crystal	space group	system	method	result
Mn3Fe2RuNi3Ga3	Imm2	-	r2SCAN+rVV10	density of states within about 0.4 eV of the Fermi energy 0.552 states/eV per atom; DOS spin polarization near E_F 54.30 %; maximum local spin moment 3.256 μB; energy relative to the composition-weighted average of MnRuNiGa and MnFeNiGa in their F-43m forms -3.047 meV/atom
ZrIrZnIn	F-43m	ε_[110] = -1%, uniaxial	r2SCAN	computed VBM–CBM gap 0.00 eV
BaCaCu4Si4N2	Cmmm	-	HSE06	density of states within about 0.4 eV of the Fermi energy 0.244 states/eV per atom; highest Γ-point phonon frequency of the simulation cell 985.8 cm-1
CoNiCd2	P4/mmm	-	HSE06	elastic Debye temperature θ_D 334.4 K